{"formula": "gaseous Co(vtms)(CO)2(NO)⁻", "case": "doublet, anion of: dicarbonyl(nitrosyl)(vinyltrimethylsilane)cobalt", "xc": "ωB97X-D3(BJ)", "smallest C-Co-vtms angle [degrees]": 103, "largest C-Co-vtms angle [degrees]": 122, "N-Co-vtms angle [degrees]": 105}